Computed values

| Compound | Space group | Case | Functional | Remark | Result |
|---|---|---|---|---|---|
| Ca$_{3}$N$_{2}$ | C2/m | free carriers (electrons) | r2SCAN with spin–orbit coupling | - | Seebeck coefficient at 300 K (doping 1e+21 per cm³) -49 μV/K |
| YAu$_{2}$S$_{4}$O$_{16}$ | C2/m | - | r²SCAN | - | rms displacement along one axis at 298 K (Y) 0.085 Å; rms displacement along one axis at 298 K (Au) 0.089 Å; rms displacement along one axis at 298 K (S) 0.090 Å; rms displacement along one axis at 298 K (O) 0.116 Å |
| La3NiAu | C2/m | - | r²SCAN | - | field gradient Vzz (Au) -19.5 ×10²¹ V/m²; field gradient's asymmetry (Au) 0.59 |
| Ga$_{2}$ZnMn$_{3}$ | P4/mmm | - | r2SCAN with spin–orbit coupling | - | magnetic anisotropy constant -0.25 MJ/m³; magnetic anisotropy energy -0.044 meV per magnetic atom |
| Al$_{0.75}$Ga$_{0.25}$P$_{0.6875}$Sb$_{0.3125}$/Al$_{0.5625}$In$_{0.4375}$P heterojunction grown on GaAs(001) | - | - | HSE06 with spin–orbit coupling | - | electron barrier from the first layer into the second 0.048 eV; computed second layer's gap 2.257 eV |
| P4/nmm BiOF(001) on I4/mmm Ba2ZrO4(001) | - | - | r2SCAN+rVV10 with HSE06 band edges | this method missed its lab check | conduction offset (film less substrate) -1.44 eV |
| BiClTe on In2Se3-oct | - | - | r2SCAN+rVV10 with HSE06 band edges | this method failed a lab check: barrier for holes | hole barrier from the lower sheet into the upper -0.884 eV |
| CoSc$_{4}$ | I4$_{1}$/amd | - | r²SCAN | - | electrons outside the atoms per formula unit 0.34 |
| SrCa2IrO5 | Immm | 193Ir Mössbauer spectrum | r²SCAN | - | quadrupole splitting (Ir) 1.54 mm/s; field gradient Vzz (Ir) 9.88 ×10²¹ V/m²; field gradient's asymmetry (Ir) 0.27 |
| Mn$_{3}$GeO$_{6}$ | R3 | - | r²SCAN | - | Curie Weiss temperature -266 K |
| ZnGeP$_{2}$ (100) on top of GaP (100), lattice match 2 | - | - | r2SCAN+rVV10 with HSE06 band edges | not checked against measurements | valence offset (film less substrate) 0.11 eV |
| SrHg2In2 | I4/mmm | - | r²SCAN | - | field gradient Vzz (Hg) -9.38 ×10²¹ V/m²; field gradient's asymmetry (Hg) 0.00 |
| Pd$_{2}$As | Cmc2$_{1}$ | free carriers (electrons) | HSE06 with spin–orbit coupling | - | Seebeck coefficient at 300 K (doping 1e+18 per cm³) -5 μV/K; Seebeck coefficient at 300 K (doping 1e+19 per cm³) -5 μV/K |
| Ba$_{2}$OSe | Pmn2$_{1}$ | substitutional Cl on the O site, at the chemical potential limit most favorable to the defect | r2SCAN+rVV10 with HSE06 band edges | further charges may be stable | formation energy with Fermi level at valence band top (charge +1) -2.15 eV; formation energy with Fermi level at valence band top (charge 0) 0.73 eV |
| Sn$_{3}$O$_{4}$ | P2$_{1}$/c | substitutional C on the O site, Wyckoff position 4e at (0.23, 0.68, 0.5) | r2SCAN+rVV10 with HSE06 band edges | - | transition level above valence band (+4/+2) 0.33 eV; transition level above valence band (+2/+1) 0.36 eV |
| InAs (110) on top of CsPbF$_{3}$ (110) | - | - | r2SCAN+rVV10 with HSE06 band edges | - | conduction offset (film less substrate) -1.16 eV |
| BaMgO2 | Cmcm | Mg vacancy | HSE06 | - | transition level above valence band (+3/+2) 0.09 eV |
| SrBa$_{2}$SbO$_{6}$ | Fm$\bar{3}$m | - | HSE06 | - | sizes of the largest moments within atomic spheres (O) 0.18 μB |
| SrPtZn2Ge | Imm2 | - | r²SCAN | - | field gradient Vzz (Pt) -6.85 ×10²¹ V/m²; field gradient's asymmetry (Pt) 0.17 |
| Ga$_{2}$Ag$_{2}$TeS$_{3}$ | C2 | - | r²SCAN | - | rms displacement at 298 K (Te, a) 0.148 Å; rms displacement at 298 K (Te, b) 0.110 Å; rms displacement at 298 K (Te, c) 0.118 Å; rms displacement at 298 K (S, a) 0.114 Å; rms displacement at 298 K (S, b) 0.113 Å; rms displacement at 298 K (S, c) 0.113 Å |
| ZrSr$_{2}$O$_{4}$ | Pbam | substitutional Nb on the Zr site | r2SCAN with HSE06 band edges | - | transition level above valence band (+1/0) 4.05 eV; transition level below conduction band (+1/0) 1.06 eV |
| Ca3IrIn | Fmmm | 193Ir Mössbauer spectrum | r²SCAN | - | quadrupole splitting (Ir) -4.31 mm/s; field gradient Vzz (Ir) -26.2 ×10²¹ V/m²; field gradient's asymmetry (Ir) 0.64 |
| Er2Au | Pnma | 197Au Mössbauer spectrum | r²SCAN | - | quadrupole splitting (Au) -2.16 mm/s; field gradient Vzz (Au) -18.0 ×10²¹ V/m²; field gradient's asymmetry (Au) 0.91 |
| IrMgSr$_{2}$O$_{6}$ | I4/m | - | r²SCAN | - | field gradient Vzz (Ir) 1.31 ×10²¹ V/m²; field gradient's asymmetry (Ir) 0.00; quadrupole coupling size (Ir) 25.8 MHz; highest NQR line (Ir) 12.9 MHz |
| Ca$_{5}$Si$_{2}$O$_{11}$C | P2$_{1}$/c | Ca interstitial, at the chemical potential limit most favorable to the defect | r2SCAN with HSE06 band edges | further charges may be stable | formation energy with Fermi level at valence band top (charge +1) -0.68 eV |
| In$_{2}$ZnSe$_{3}$S | P1 | - | r2SCAN+rVV10 | - | rms displacement at 298 K (Se, a) 0.111 Å; rms displacement at 298 K (Se, b) 0.110 Å; rms displacement at 298 K (Se, c) 0.110 Å; rms displacement at 298 K (S, a) 0.111 Å; rms displacement at 298 K (S, b) 0.114 Å; rms displacement at 298 K (S, c) 0.111 Å |
| Au$_{5}$Pd$_{2}$Mn | Pbam | - | r2SCAN with spin–orbit coupling | - | orbital moments (spins along c, Mn) 0.011 μB; orbital moments (spins along a, Mn) 0.015 μB |
| Fe$_{6}$TiGe$_{6}$ | P6/mmm | - | r2SCAN with spin–orbit coupling | - | magnetic anisotropy constant -0.52 MJ/m³; magnetic anisotropy energy -0.096 meV per magnetic atom |
| triclinic V$_{2}$Mg$_{2}$O$_{7}$ | - | substitutional Li on the Mg site, Wyckoff position 2i (0.01, 0.29, 0.08), at the chemical potential limit that most favours the defect | r2SCAN with HSE06 band edges | further charges may be stable | formation energy with Fermi level at valence band top (charge +3) -0.58 eV; formation energy with Fermi level at valence band top (charge +2) -0.38 eV |
| InZn$_{2}$Au$_{2}$ | I4/mmm | - | r²SCAN | - | field gradient Vzz (Au) -27.5 ×10²¹ V/m²; field gradient's asymmetry (Au) 0.00; quadrupole coupling size (Au) 363 MHz; highest NQR line (Au) 182 MHz |
| In$_{5}$Rh | Pmma | - | r²SCAN | - | energy above hull 21 meV/atom |
| scheelite ZrGeO$_{4}$ | - | substitutional Al on the Ge site, at the chemical potential limit most favorable to the defect | r2SCAN with HSE06 band edges | - | formation energy with Fermi level in mid gap 0.10 eV |